N_i point defect near the interface of a-Al₂O₃ on a-InGaZn₄O₇, on the amorphous InGaZn₄O₇ side of interface 1 at 1.7 Å, 1 Al + 2 O neighbours in the +3 state and 1 O + 3 Zn in the -1 state by HISS (remark: one site in one model; not converged with the cell's size; its depth differs with its charge; the same calculation in HSE06 missed its lab check) => (+3/+2) charge transition level above the VBM of amorphous InGaZn₄O₇ 1.65 eV
missing O atom with N added, near the boundary of amorphous HfO₂ on amorphous InGaZn₄O₇, 1.0 Å deep in a-HfO₂, measured from interface 1 by HISS (remark: one site in one model; a metastable level in HSE06; a nearby site is lower; a lower state of another sort isn't counted; includes a wider rearrangement of the stack; the same calculation in HSE06 missed its lab check) => (+4/+3) charge transition level above the VBM of amorphous InGaZn₄O₇ 1.91 eV